[rigid-ion Morse (force field)] Sr2ZrSnO6 (I4/m, No. 87), ε = +1.6% along [001], all other strain components zero: strain energy = 3.498 meV/atom, σ (uniaxial, tension positive) = 4.926 GPa
[SevenNet-0 (machine-learned potential)] Al2Se3 (R3), +0.75% biaxial strain in the (0001) plane: strain energy = 0.545 meV/atom, mean in-plane normal stress in the tension-positive convention = 0.450 GPa
[GFN1-xTB (tight binding)] ordered W0.5Mo0.5S2, two-dimensional crystal, strained +2% along both in-plane axes: strain energy = 8.961 meV/atom, mean in-plane 2D stress (positive = tensile) = 2.277 N/m
[PET-OMat-S (machine-learned potential)] B2 nickel monoaluminide, uniaxial [001] strain of -1.6%: strain energy = 0.923 meV/atom, σ (uniaxial, tension positive) = -1.638 GPa
[DFT (PBE)] Li2BiNbO6 (R-3, No. 148), -1% (0001) biaxial strain: strain energy = 1.679 meV/atom, mean in-plane normal stress in the tension-positive convention = -2.044 GPa
[EAM (force field)] Mg2Cu (P6222, No. 180), uniaxial [1-100] strain of -1% (remark: doubtful: it relaxed to a cell whose proportions differ from the given one's by over 8%): strain energy = 0.251 meV/atom, σ (uniaxial, tension positive) = -0.409 GPa
[CHGNet 0.3.0 (machine-learned potential)] Ta5SbAs3 (Cm, No. 8), +2% (001) biaxial strain: strain energy = 3.613 meV/atom, mean in-plane normal stress in the tension-positive convention = 1.465 GPa
[SevenNet-l3i5+D3(BJ) (machine-learned potential)] K2BaSnO4 (C2/m), +1.2% biaxial strain in the (100) plane: strain energy = 2.302 meV/atom, mean in-plane normal stress in the tension-positive convention = 1.736 GPa
[PET-OMat-S (machine-learned potential)] ordered W0.5Mo0.5Si2 (P4/mmm, No. 123), uniaxial [110] strain of +2%: strain energy = 6.584 meV/atom, σ (uniaxial, tension positive) = 7.610 GPa
[SevenNet-l3i5 (machine-learned potential)] Mo6CoAg (Pm-3, No. 200), -0.8% (001) biaxial strain: strain energy = 2.713 meV/atom, mean in-plane normal stress in the tension-positive convention = -3.593 GPa
[DFT (PBEsol)] BaCaSb4O12 (P-31m, No. 162), -0.8% (0001) biaxial strain: strain energy = 1.799 meV/atom, mean in-plane normal stress in the tension-positive convention = -2.261 GPa
[rSCAN] alpha-LiAlO2 (R-3m), -2.4% biaxial strain in the (0001) plane: strain energy = 17.02 meV/atom, mean in-plane normal stress in the tension-positive convention = -14.44 GPa